First-principles data

tetragonal YPd₆Ge in P4/mmm by DFT (r2SCAN) -> avg. Bader charge (Y) 1.74 e, avg. Bader charge (Pd) -0.37 e, avg. Bader charge (Ge) 0.50 e
Cs5OsO6 in C2/m by DFT (r2SCAN) -> avg. Bader charge (Cs) 0.83 e, avg. Bader charge (Os) 2.71 e, avg. Bader charge (O) -1.15 e
monoclinic LiBi₂IrO₆ in P2₁/c by DFT (r2SCAN) -> avg. Bader charge (Li) 0.91 e, avg. Bader charge (Bi) 1.97 e, avg. Bader charge (Ir) 1.94 e, avg. Bader charge (O) -1.13 e
monoclinic Rh₄Sn₃P in Pm by DFT (r2SCAN) -> avg. Bader charge (Rh) -0.48 e, avg. Bader charge (Sn) 0.67 e, avg. Bader charge (P) -0.08 e
EuMo6S8 in P-1 by DFT (r2SCAN) -> avg. Bader charge (Eu) 1.68 e, avg. Bader charge (Mo) 1.01 e, avg. Bader charge (S) -0.97 e
tetragonal Mn₂NiRh₉ in P4/mmm by DFT (r2SCAN) -> avg. Bader charge (Mn) 0.92 e, avg. Bader charge (Ni) 0.29 e, avg. Bader charge (Rh) -0.24 e
monoclinic Sr₆Te₃SeS₂ in C2/m by r2SCAN+rVV10 -> avg. Bader charge (Sr) 1.50 e, avg. Bader charge (Te) -1.46 e, avg. Bader charge (Se) -1.51 e, avg. Bader charge (S) -1.55 e
orthorhombic Ti₁₁Pt₄Zn₉ in Cmmm by DFT (r2SCAN) -> avg. Bader charge (Ti) 1.23 e, avg. Bader charge (Pt) -1.74 e, avg. Bader charge (Zn) -0.73 e
trigonal CsHgI in P3̄m1 by r2SCAN+rVV10 -> avg. Bader charge (Cs) 0.81 e, avg. Bader charge (Hg) -0.06 e, avg. Bader charge (I) -0.75 e
monoclinic La₆Bi₂SbTe₃ in C2/m by r2SCAN+rVV10 -> avg. Bader charge (La) 1.54 e, avg. Bader charge (Bi) -1.62 e, avg. Bader charge (Sb) -1.73 e, avg. Bader charge (Te) -1.42 e
monoclinic Ba₂Ga(OH)₇ in C2/c by DFT (r2SCAN) -> avg. Bader charge (Ba) 1.65 e, avg. Bader charge (Ga) 2.01 e, avg. Bader charge (O) -1.32 e, avg. Bader charge (H) 0.56 e
tetragonal SrMgPd₂Ga in I4̄m2 by DFT (r2SCAN) -> avg. Bader charge (Sr) 1.39 e, avg. Bader charge (Mg) 1.50 e, avg. Bader charge (Pd) -1.43 e, avg. Bader charge (Ga) -0.03 e
Y3RhAg2In3 in P-62m by DFT (r2SCAN) -> avg. Bader charge (Y) 1.66 e, avg. Bader charge (Rh) -1.30 e, avg. Bader charge (Ag) -1.41 e, avg. Bader charge (In) -0.29 e
rhombohedral Ni₃AgSi₆ in R3̄m by DFT (r2SCAN) -> avg. Bader charge (Ni) -1.01 e, avg. Bader charge (Ag) -0.05 e, avg. Bader charge (Si) 0.51 e
orthorhombic IrGe in Pnma by DFT (r2SCAN) -> avg. Bader charge (Ir) -0.61 e, avg. Bader charge (Ge) 0.61 e
monoclinic ordered Ba₀.₅Ca₀.₅CO₃ in C2/c by DFT (r2SCAN) -> avg. Bader charge (Ba) 1.68 e, avg. Bader charge (Ca) 1.68 e, avg. Bader charge (C) 2.34 e, avg. Bader charge (O) -1.34 e
A-site-ordered BaYMn₂O₆ in C2/m by r2SCAN+U -> avg. Bader charge (Ba) 1.56 e, avg. Bader charge (Y) 2.27 e, avg. Bader charge (Mn) 1.89 e, avg. Bader charge (O) -1.27 e
trigonal CsNaSeCl₆ in P312 by r2SCAN+rVV10 -> avg. Bader charge (Cs) 0.90 e, avg. Bader charge (Na) 0.88 e, avg. Bader charge (Se) 1.31 e, avg. Bader charge (Cl) -0.52 e
monoclinic Sr₃RuO₆ in P2₁/c by DFT (r2SCAN) -> avg. Bader charge (Sr) 1.61 e, avg. Bader charge (Ru) 2.28 e, avg. Bader charge (O) -1.18 e
monoclinic MnPd₈Cu₂ in C2/m by DFT (r2SCAN) -> avg. Bader charge (Mn) 0.98 e, avg. Bader charge (Pd) -0.19 e, avg. Bader charge (Cu) 0.27 e
tetragonal ordered SrIr₂Sb₀.₅As₁.₅ in P4̄m2 by DFT (r2SCAN) -> avg. Bader charge (Sr) 1.40 e, avg. Bader charge (Ir) -0.78 e, avg. Bader charge (Sb) 0.55 e, avg. Bader charge (As) -0.08 e
orthorhombic Ca₃Rh₂P₃ in Cmcm by DFT (r2SCAN) -> avg. Bader charge (Ca) 1.38 e, avg. Bader charge (Rh) -0.52 e, avg. Bader charge (P) -1.03 e
TaMnAl in Imma by DFT (r2SCAN) -> avg. Bader charge (Ta) 0.36 e, avg. Bader charge (Mn) -1.27 e, avg. Bader charge (Al) 0.91 e
tetragonal Sr₂Ir₄GaSi₃ in P4̄m2 by DFT (r2SCAN) -> avg. Bader charge (Sr) 1.39 e, avg. Bader charge (Ir) -1.50 e, avg. Bader charge (Ga) 0.58 e, avg. Bader charge (Si) 0.88 e